Simulation summary

Calculations on a Si dangling bond (backed by three Si, a centre of the Pb family) near the interface of Si(111)/SiO2 system (in the silicon, 0.8 Å away from interface 2) with r²SCAN (remark: one site in one model; the same calculation in HSE06 failed its lab check) yield a transition level above valence band of Si (0/-1) of 0.70 eV.

With HISS, we obtain for N-vacancy defect near the interface between Si3N4 and Si(001) (at a depth of 4.3 Å in amorphous Si3N4 from interface 2, 3-fold coordinated by Si) (remark: one site in one model; the same calculation in HSE06 missed its lab check) a transition level above valence band of Si (+1/0) of 0.83 eV.

Calculations on a silicon vacancy close to the Si(001)/HfO2 interface (0.3 Å into the Si from interface 1, the upper (001) face of Si against HfO2, at a site bonded to 2 O + 2 Si) with HSE (remark: one site in one model; one charge is only metastable; includes a wider rearrangement of the stack; not converged with the cell's size; this method missed its lab check) yield a transition level above valence band of Si (0/-1) of 1.44 eV, a transition level below conduction band of Si (0/-1) of -0.32 eV, a transition level above valence band of amorphous HfO2 (0/-1) of 3.62 eV, a transition level below conduction band of amorphous HfO2 (0/-1) of 1.94 eV, a transition level above valence band of Si (-2/-3) of 1.57 eV and a transition level below conduction band of Si (-2/-3) of -0.44 eV.

Calculations on H interstitial close to the Si(001)/Si4O5N2 interface (site in a-Si4O5N2 at 1.9 Å from interface no. 2, bound to 1 N in the +1 state and to 1 Si in the -1 state) with HSE (remark: one site in one model; one charge is only metastable; this method missed its lab check) yield a transition level above valence band of Si (+1/0) of 1.46 eV, a transition level below conduction band of Si (+1/0) of -0.33 eV, a transition level above valence band of amorphous Si4O5N2 (+1/0) of 3.73 eV and a transition level below conduction band of amorphous Si4O5N2 (+1/0) of 2.27 eV.

With HSE, we obtain for V_O near the interfaces of a HfO2/SiO2 bilayer on Si(110) (1.6 Å into the amorphous SiO2 from interface 2, the first interface of SiO2 with HfO2, at a site bonded to 2 Si) (remark: one site in one model; a metastable level; not converged with the cell's size; this method missed its lab check) a transition level above valence band of Si (+2/+1) of 0.51 eV, a transition level below conduction band of Si (+2/+1) of 0.62 eV, a transition level above valence band of amorphous SiO2 (+2/+1) of 4.16 eV, a transition level below conduction band of amorphous SiO2 (+2/+1) of 3.31 eV, a transition level above valence band of amorphous HfO2 (+2/+1) of 3.36 eV and a transition level below conduction band of amorphous HfO2 (+2/+1) of 2.20 eV.